Computed values

- bare (110) face of tungsten, reaction HfCl4 → HfCl3* + Cl* at a full inhibitor layer of (dimethylamino)dimethyl(3,3,3-trifluoropropyl)silane (bound by SiMe2(C2H4CF3)(NMe2) → SiC6H13NF3* + CH3*; 1.3 per nm²), 1.48 nm² cell, gas at 10 Pa: transition-state theory on r²SCAN+rVV10 (remark: not checked against measurements; the inhibitors move aside, over an unknown barrier; with estimated vibrations) E_a(from adsorbed state, 250 °C) in the Arrhenius rate law 0.12 eV, log10 A (s⁻¹), reaction from the adsorbed state, 250 °C 13.1, decadic logarithm of the rate coefficient in s⁻¹ for reaction out of the adsorbed state at 250 °C 12.0, log10 of the back-reaction rate constant in s⁻¹ at 250 °C 11.5, log10(forward TOF / s⁻¹) at 250 °C, without the back reaction 4.1
- bare TiN(100) slab, reaction RuCpEt(CO)2 → Ru(C5H5)(CO)2* + Et* (RuCpEt(CO)2 = dicarbonyl(cyclopentadienyl)(ethyl)ruthenium) at a full inhibitor layer of acetic acid (bound by AcOH → C2H3O2* + ½ H2; 5.6 per nm²), less one molecule per cell,, 1.78 nm² cell, gas at 10 Pa: transition-state theory on r²SCAN+rVV10 (remark: not checked against measurements; with estimated vibrations) E_a(from adsorbed state, 250 °C) in the Arrhenius rate law 1.63 eV, log10 A (s⁻¹), reaction from the adsorbed state, 250 °C 13.7, decadic logarithm of the rate coefficient in s⁻¹ for reaction out of the adsorbed state at 250 °C -2.0, log10 of the back-reaction rate constant in s⁻¹ at 250 °C 5.5, log10(forward TOF / s⁻¹) at 250 °C, without the back reaction -4.9
- bare (0001) face of ruthenium, reaction Ru(EtCp)2 → C14H17Ru* + H* (by C-H scission; Ru(EtCp)2 = bis(ethylcyclopentadienyl)ruthenium) at a full inhibitor layer of (tert-butyl)(dimethylamino)dimethylsilane (bound by SiMe2(tBu)(NMe2) → SiC8H20N* + ½ H2; 1.9 per nm²), less one molecule per cell,, 1.57 nm² cell, gas at 10 Pa: transition-state theory on r²SCAN+rVV10 (remark: not checked against measurements; an unconfirmed saddle; the inhibitors move aside, over an unknown barrier; with estimated vibrations) E_a(from adsorbed state, 250 °C) in the Arrhenius rate law 0.34 eV, log10 A (s⁻¹), reaction from the adsorbed state, 250 °C 13.1, decadic logarithm of the rate coefficient in s⁻¹ for reaction out of the adsorbed state at 250 °C 9.8, log10 of the back-reaction rate constant in s⁻¹ at 250 °C 6.3, log10 of the reactive uptake coefficient at 250 °C 0.0
- amorphous HfO₂ with 6.7 OH/nm², reaction O-H* + HfCl4 → O-HfCl3* + HCl at a full inhibitor layer of FC6H4NH2 (bound by FC6H4NH2 + OH* → C6H5NF* + H2O; 3.3 per nm²), 1.19 nm² cell, gas at 10 Pa: transition-state theory on HSE06-D3(BJ)//r²SCAN+rVV10 (remark: not checked against measurements; from a constrained structure, not a true saddle; one patch of a glass that a learned potential made; the top may be a constrained point on the way into the layer; with estimated vibrations) E_a(from adsorbed state, 250 °C) in the Arrhenius rate law 0.30 eV, decadic logarithm of the rate coefficient in s⁻¹ for reaction out of the adsorbed state at 250 °C 10.9, log10 of the reactive uptake coefficient at 250 °C -0.6
- amorphous SiO₂ with 4.1 OH/nm², reaction [C8H17O3P]H* + MoO2Cl2 → [C8H17O3P]MoO2Cl* + HCl at a full inhibitor layer of octylphosphonic acid (bound by OctPO3H2 + OH* → PC8H18O3* + H2O; 4.1 per nm²), 1.45 nm² cell, gas at 10 Pa: transition-state theory on rev-vdW-DF2//r²SCAN+rVV10 (remark: not checked against measurements; an unconfirmed saddle; one patch of a glass that a learned potential made; the slab has a lower form; with estimated vibrations) E_a(from adsorbed state, 400 °C) in the Arrhenius rate law 0.91 eV, decadic logarithm of the rate coefficient in s⁻¹ for reaction out of the adsorbed state at 400 °C 4.7, log10 of the reactive uptake coefficient at 400 °C -9.6
- bare (111) face of copper, reaction Ru(tmm)(CO)3 → Ru(tmm)(CO)2* + CO* (Ru(tmm)(CO)3 = tricarbonyl(trimethylenemethane)ruthenium) at a full inhibitor layer of (dimethylamino)dimethyl(octyl)silane (bound by SiMe2(nOct)(NMe2) → SiC12H28N* + ½ H2; 1.3 per nm²), less one molecule per cell,, 1.48 nm² cell, gas at 10 Pa: transition-state theory on rev-vdW-DF2//r²SCAN+rVV10 (remark: not checked against measurements; with estimated vibrations) E_a(from adsorbed state, 250 °C) in the Arrhenius rate law 0.50 eV, decadic logarithm of the rate coefficient in s⁻¹ for reaction out of the adsorbed state at 250 °C 8.2, log10 of the back-reaction rate constant in s⁻¹ at 250 °C 3.6, log10(forward TOF / s⁻¹) at 250 °C, without the back reaction 0.5
- amorphous Ta₂O₅ (4.7 OH per nm²) with Mo(NtBu)2(NMe2)2 chemisorbed at a surface O-H site as O-Mo(NtBu)2(NMe2)* after loss of one dimethylamine molecule, reaction Mo(NtBu)2(NMe2)* + H2 → MoH(NtBu)2* + HNMe2, 1.27 nm² cell, gas at 10 Pa: transition-state theory on optB88-vdW//r²SCAN+rVV10 (remark: not checked against measurements; one patch of a glass that a learned potential made; the reference surface relaxed to a lower form; the slab has a lower form) E_a(from adsorbed state, 250 °C) in the Arrhenius rate law 1.12 eV, decadic logarithm of the rate coefficient in s⁻¹ for reaction out of the adsorbed state at 250 °C -0.6, log10 of the back-reaction rate constant in s⁻¹ at 250 °C 1.1, E_a for desorption of the gaseous product (Arrhenius, 250 °C) 1.19 eV, log10 of the desorption rate constant of the gaseous product in s⁻¹ at 250 °C 6.0, log10 of the reactive uptake coefficient at 250 °C -13.5
- bare Co(0001), reaction CCTBA → C12H9Co2O6* + H* (by C-H scission; CCTBA = dicobalt hexacarbonyl tert-butylacetylene), 1.47 nm² cell, gas at 10 Pa: transition-state theory on optB88-vdW//r²SCAN+rVV10 (remark: r2SCAN+rVV10 missed its lab check on sticking probabilities; with estimated vibrations) E_a(from adsorbed state, 250 °C) in the Arrhenius rate law 0.17 eV, decadic logarithm of the rate coefficient in s⁻¹ for reaction out of the adsorbed state at 250 °C 11.3, log10 of the back-reaction rate constant in s⁻¹ at 250 °C 5.5, log10 of the reactive uptake coefficient at 250 °C 0.0
- bare (110) face of molybdenum, reaction Al(iBu)3 → C12H26Al* + H* (by C-H scission; Al(iBu)3 = triisobutylaluminium) at a full inhibitor layer of butanethiol (bound by BuSH → C4H9S* + ½ H2; 5.9 per nm²), 1.54 nm² cell, gas at 10 Pa: transition-state theory on r²SCAN+rVV10 (remark: not checked against measurements; from a constrained structure, not a true saddle; the inhibitors move aside, over an unknown barrier; with estimated vibrations) E_a(from adsorbed state, 250 °C) in the Arrhenius rate law 3.31 eV, log10 A (s⁻¹), reaction from the adsorbed state, 250 °C 11.9, decadic logarithm of the rate coefficient in s⁻¹ for reaction out of the adsorbed state at 250 °C -20.0, log10 of the reactive uptake coefficient at 250 °C -33.8
- amorphous Si3N4 with 4.3 NH2 and 4.3 NH per nm², carrying the product of N-H* + Ru(dmpd)2 → N-Ru(dmpd)* + Hdmpd, reaction Ru(dmpd)* + H2 → RuH(dmpd)* + H* (with that H on an atom that held the fragment), 1.16 nm² cell, gas at 10 Pa: transition-state theory on optB88-vdW//r²SCAN+rVV10 (remark: not checked against measurements; its edge-sharing tetrahedra may be unusually reactive; one patch of a glass that a learned potential made; the precursor's own reaction is doubtful; the slab has a lower form) E_a(from adsorbed state, 250 °C) in the Arrhenius rate law 0.52 eV, decadic logarithm of the rate coefficient in s⁻¹ for reaction out of the adsorbed state at 250 °C 8.0, log10 of the back-reaction rate constant in s⁻¹ at 250 °C 7.6, log10(forward TOF / s⁻¹) at 250 °C, without the back reaction -2.8
- H-passivated Si(110) with a single H bonded to every outermost Si atom, reaction Ge2H6 → GeH2(GeH3)* + H* (opening one of the surface's Si-Si bonds), 1.25 nm² cell, gas at 10 Pa: transition-state theory on optB88-vdW//r²SCAN+rVV10 (remark: r2SCAN+rVV10 missed its lab check on sticking probabilities; a higher saddle may lie on the way; other bonds change too) E_a(from adsorbed state, 250 °C) in the Arrhenius rate law 2.27 eV, decadic logarithm of the rate coefficient in s⁻¹ for reaction out of the adsorbed state at 250 °C -9.9, log10 of the back-reaction rate constant in s⁻¹ at 250 °C -0.5, log10(forward TOF / s⁻¹) at 250 °C, without the back reaction -18.6